Q: What does r²SCAN give for a (111) slab of SnW$_2$O$_8$ [P2/c]?
A: The γ$_{surf}$ is 0.58 J m-2.

Q: What does HSE06 give for Ga$_2$Al$_2$C$_3$ [R$\bar{3}$m]?
A: The calculated smallest valence-to-conduction band separation at the same k-point is 2.78 eV, the ρ is 4.57 g/cm3 and the ΔE vs. competing phases is 259 meV atom⁻¹.

Q: What does r²SCAN give for Ta$_6$O$_7$ [Fm$\bar{3}$m]?
A: The calculated E$_g$ is 0.00 eV.

Q: What does Boltzmann equation in the hybrid HSE06 give for K$_4$Cu$_3$O$_2$(BO$_3$) [P2$_1$/m] (temperature: 300)?
A: The mode-averaged relative phonon linewidth ⟨Γ/ω⟩ (HSE06 + BTE, 300 K) is 9.19 %.

Task: estimate the r²SCAN result for CaPd$_3$Ti$_4$O$_{12}$ [Im$\bar{3}$].
Answer: ρ 5.86 g/cm3, ΔE vs. competing phases 80 meV atom⁻¹ and E$_{coh}$ per atom 5.81 eV per atom

Q: What does r²SCAN give for Mo$_3$SBr$_3$ [R$\bar{3}$]?
A: The maximum local magnetic moment is 0.39 μ_B, the saturation magnetic polarisation J$_s$ is 0.00 T and the E(lowest non-FM order) − E(FM) is -8 meV per magnetic atom.

Q: What does Boltzmann equation in PET-MAD, on a structure that the potential relaxed and DFT didn't give for LaAl$_4$Ac$_3$O$_{12}$ [P4/mmm] (temperature: 300, grain: 20)?
A: The direction-averaged lattice thermal conductivity at room temperature from the phonon BTE with a machine-learning interatomic potential is 11.78 W m-1 K-1, the κ$_L$ along the highest-κ$_L$ direction (BTE, MLIP, 300 K) is 12.89 W m-1 K-1, the MLIP-BTE phonon thermal conductivity at room temperature, minimised over all directions is 11.22 W m-1 K-1, the ratio of largest to smallest principal lattice thermal conductivity at room temperature from the phonon Boltzmann equation with a machine-learnt potential is 1.15, the mean phonon thermal conductivity κ$_{ph}$ at room temperature for isotopically pure material (Boltzmann transport, machine-learned force field) is 11.79 W m-1 K-1 and the phonon MFP at 50% of cumulative κ$_L$ at room temperature from the Boltzmann transport equation with an MLIP is 35.9 nm.

Q: What does r²SCAN give for ZrNi$_4$Zn [F$\bar{4}$3m]?
A: The net spin moment is 0.00 μ_B/atom.

Task: estimate the AMSET (on r²SCAN's bands) result for In$_2$Si$_2$O$_7$ [P2$_1$/c] (wavelength: 248, thickness: 2000, diameter: 80, bias: 5, gap: HSE06, bands: semilocal).
Answer: photodiode electron mobility μ$_n$ 52.9 cm² V⁻¹ s⁻¹ and μ$_h$ (photodiode) 0.6 cm² V⁻¹ s⁻¹

Q: What does GGA-PBEsol give for LiMgCuGa [F$\bar{4}$3m]?
A: The ΔH$_f$ is -0.24 eV per atom.

Q: What does r²SCAN give for Cu$_3$BS$_4$ [I$\bar{4}$2m]?
A: The net spin moment is 0.00 μ_B/atom.

Task: estimate the r²SCAN+U result for Mg4MnO5 [R-3m].
Answer: ρ 4.00 g/cm3 and ΔE vs. competing phases 10 meV atom⁻¹

Task: estimate the G₀W₀@r²SCAN result for Cu5Si3 [Pbam] (start: r²SCAN).
Answer: hot-electron lifetime at 2 eV (G0W0) 14.3 fs, G0W0 electron inelastic mean free path at 2 eV 12.4 nm, G0W0 hole lifetime at 2 eV 16.1 fs, G0W0 hole inelastic mean free path at 2 eV 6.9 nm and G0W0 electron inelastic mean free path at 5 eV 2.7 nm

Q: What does G₀W₀@r²SCAN give for PtSiS [Pca2$_1$]?
A: The electron complexity factor (G0W0) is 2.8, the G0W0 electron effective mass along the lightest direction is 0.26 m0, the G0W0 electron effective mass along the heaviest direction is 0.44 m0, the assured Fermi surface complexity factor for electrons from G0W0 is 2.8 and the assured G0W0 electron DOS effective mass is 0.62 m0.

Q: What does r²SCAN give for Lu$_6$RhN$_4$ [I4/mmm]?
A: The bulk modulus is 149 GPa.

Task: estimate the an optimally tuned hybrid (PBE-based, with a spin-orbit correction) result for SrHg3B4O10 [P1].
Answer: calculated band gap indirectness (E$_{dir}$ − E$_g$) from the optimally tuned hybrid 0.04 eV

Task: estimate the r²SCAN+U result for CaCoTi$_2$O$_6$ [R3].
Answer: ρ 4.42 g/cm3 and ΔE vs. competing phases 50 meV atom⁻¹

Q: What does r²SCAN+rVV10 give for ZnGa2SnP4 [I-42m]?
A: The r2SCAN-BTE phonon thermal conductivity at room temperature, maximised over all directions is 53.31 W m-1 K-1.

Task: estimate the PBEsol+DMFT at 600 K with no U on the anions result for Mn$_2$PtO$_6$ [P$\bar{3}$1m] (double counting: following, bands: pbesol, kelvin: 600, wavelength: 633).
Answer: calculated paramagnetic bandgap E$_g$ in the dynamical mean-field theory optics calculation 0.7 eV, reflectance at a wavelength of 633 nm from dynamical mean-field theory 32 %, α(633 nm) from DMFT 22.0 per μm, threshold energy hν for an absorption coefficient of 5 per μm (insulator, DMFT) 0.9 eV and solar-weighted absorptance of the 200-nm-thick insulator film from dynamical mean-field theory 88 %

Q: What does HSE06, on the structure from r²SCAN+U, of the electrons alone, at long wavelengths give for maricite-type NaFePO$_4$?
A: The refractive index n is 1.691 and the double refraction is 0.023.
When it is measured, the refractive index is 1.695 (maricite, at 589 nm).

Task: estimate the r²SCAN result for Cs5SnP3 [C2/m].
Answer: shear modulus G 6 GPa and Young's modulus 14 GPa

Q: What does AMSET without the carriers' screening of phonons (r²SCAN's bands fitted to HSE06's, with spin-orbit coupling) give for CuAu$_2$TaTe$_4$ [P$\bar{4}$2m] (temperature: 600, bands: hse06, carriers: electrons, doping: 19)?
A: The electron mobility at 600 K (AMSET) is 22 cm² V⁻¹ s⁻¹, the second-best-axis μ$_n$ at 600 K computed with AMSET is 20 cm² V⁻¹ s⁻¹, the relative contribution of polar optical phonons to electron scattering in the pure crystal at 600 K is 87 %, the Fröhlich scattering rate for electrons in the pristine material at 600 K is 51.0 per ps, the electron drift mobility μ computed using AMSET at a carrier density of 10¹⁹ cm⁻³ and 600 K is 15 cm² V⁻¹ s⁻¹ and the n-type electrical conductivity from AMSET at a carrier density of 10¹⁹ cm⁻³ and T = 600 K is 25 S/cm.

Q: What does r²SCAN give for Co$_{25}$Ni$_4$ [I$\bar{4}$3m]?
A: The shear modulus G is 63 GPa and the Young's modulus is 171 GPa.

Task: estimate the r²SCAN result for a (001) slab of Sr$_3$RuO$_5$ [P4/mmm].
Answer: γ$_{surf}$ 0.75 J m-2